Ti2Pt2Pd (P4/mbm), neutral Pd vacancy, 30-atom cell by r2SCAN+SOC → density of states within about 0.4 eV of the Fermi level 0.663 states/eV per atom